[DFT (r2SCAN)] amorphous indium gallium zinc oxide with an atomic ratio of In:Ga:Zn = 2:3:1, Ga atom (bonded to 4 O; 3.64 Å from the defect) at an O vacancy (charge +2; the missing O was bonded to 3 In; nearest metals In at 2.2 Å, In at 2.4 Å, In at 2.7 Å, Ga at 2.8 Å and Zn at 3.3 Å) (remark: not checked against measurements; a learned potential made the glass; without the cell's charged background, about 0.2 eV higher per unit of positive charge; with the core hole its sign may differ): Ga 1s binding energy shift without final-state effects, relative to the Ga average in the defect-free film = -0.25 eV, Ga 1s binding energy shift in the initial-state approximation, relative to the same atom without the defect = -0.20 eV